Computed values

1. TiHf2S3Se3, two-dimensional structure, on the lattice of Hf2ZrS3Se3: HSE06 electron affinity 5.05 eV
2. GeSb2Se2Te2, two-dimensional structure: rVV10 (remark: doubtful) electron affinity 5.61 eV
3. HfTiS4, sheet: LDA electron affinity 5.88 eV
4. ordered Hf0.8Zr0.2Se2, two-dimensional structure, +1.2% biaxial strain in its plane: r2SCAN electron affinity 4.97 eV
5. ZrS2, two-dimensional structure: PBE electron affinity 5.27 eV
6. SnPbO2, two-dimensional structure, +1% biaxial strain in its plane: WC (remark: doubtful) electron affinity 3.17 eV
7. W3Se5S, two-dimensional structure, +2% biaxial strain in its plane: rSCAN (remark: doubtful) electron affinity 3.82 eV
8. ordered Sn0.5Ge0.5S, two-dimensional structure: LDA electron affinity 4.15 eV
9. NbNaCl6, two-dimensional structure, +1.5% biaxial strain in its plane: PBE electron affinity 5.41 eV
10. Ga3P2N, sheet: LDA electron affinity 3.93 eV
11. GaTe, two-dimensional structure, +1.5% uniaxial strain along a shortest lattice vector: PBE+D3 electron affinity 3.87 eV
12. SnZrS4, two-dimensional structure: HSE06@PBE electron affinity 5.98 eV
13. YOBr, two-dimensional structure: rev-vdW-DF2 electron affinity 2.77 eV
14. Sb2Te3, two-dimensional structure, +4% uniaxial strain in its plane, at right angles to a shortest lattice vector, other dimensions held: HSE06@PBE electron affinity 3.88 eV
15. Cs2O, sheet: HSE06 electron affinity 0.86 eV
16. PbO, two-dimensional structure: PBEsol electron affinity 2.05 eV